First-principles data

- Nb3CN2 in P21, (010) surface, 15.6 Å film: DFT-r2SCAN average nearest-neighbor distance 2.178 Å, vertical distance between the film's topmost and bottommost nuclei 14.29 Å, shortest nearest-neighbor distance 2.111 Å
- tetragonal AlPt₂Co₃ in P4/mmm, (110) surface, 7.6-Å-thick slab: DFT-r2SCAN average nearest-neighbor distance 2.538 Å, vertical distance between the film's topmost and bottommost nuclei 5.962 Å, shortest nearest-neighbor distance 2.465 Å
- monoclinic Sn₂SrBa₂Sb₄ in C2/m, (010) surface, 8.0-Å-thick slab: DFT-r2SCAN average nearest-neighbor distance 3.065 Å, vertical distance between the film's topmost and bottommost nuclei 5.648 Å, shortest nearest-neighbor distance 2.864 Å
- monoclinic ordered In₀.₅Ga₀.₅Se in C2/m, nanosheet, number of layers: 2: HSE06+D3 average nearest-neighbor distance 2.511 Å, vertical distance between the top and bottom atoms 13.68 Å, average interlayer spacing 8.432 Å
- tetragonal InRhHf₄ in P4/mmm, (110) surface, 4.6-Å-thick slab: DFT-r2SCAN average nearest-neighbor distance 2.800 Å, vertical distance between the film's topmost and bottommost nuclei 2.902 Å, shortest nearest-neighbor distance 2.594 Å
- tetragonal Al₅NiFe₄ in P4/mmm, (110) surface, 4.0-Å-thick slab: DFT-PBEsol average nearest-neighbor distance 2.477 Å, vertical distance between the film's topmost and bottommost nuclei 2.965 Å, shortest nearest-neighbor distance 2.443 Å
- trigonal Rh₃Mn₂Sb in P-3m1, (10-10) surface, 7.5-Å-thick slab: DFT-PBEsol average nearest-neighbor distance 2.495 Å, vertical distance between the film's topmost and bottommost nuclei 6.046 Å, shortest nearest-neighbor distance 2.387 Å
- orthorhombic Ti₂HfN in Cmmm, (100) surface, 11.4-Å-thick slab: DFT-r2SCAN average nearest-neighbor distance 2.104 Å, vertical distance between the film's topmost and bottommost nuclei 9.404 Å, shortest nearest-neighbor distance 2.046 Å
- rhombohedral Ga₂Zn₂LaCa₂ in R-3m, (11-20) surface, 11.1-Å-thick slab: DFT-r2SCAN (remark: doubtful: the cells may differ in a second way, such as a distortion that only some of them made, so their differences needn't come from the stated change) average nearest-neighbor distance 2.740 Å, vertical distance between the film's topmost and bottommost nuclei 8.833 Å, shortest nearest-neighbor distance 2.444 Å
- YScN2 in I41/amd, (001) surface, 11.6 Å film: DFT-HSE06 average nearest-neighbor distance 2.240 Å, vertical distance between the film's topmost and bottommost nuclei 9.434 Å, shortest nearest-neighbor distance 2.093 Å
- rhombohedral SnCdAsSb in R3m, (11-20) surface, 6.7-Å-thick slab: DFT-r2SCAN average nearest-neighbor distance 2.640 Å, vertical distance between the film's topmost and bottommost nuclei 4.971 Å, shortest nearest-neighbor distance 2.518 Å
- ErTlSe2 in R-3m, (11-20) surface, 4.1 Å film: DFT-PBEsol average nearest-neighbor distance 2.780 Å, vertical distance between the film's topmost and bottommost nuclei 2.152 Å, shortest nearest-neighbor distance 2.694 Å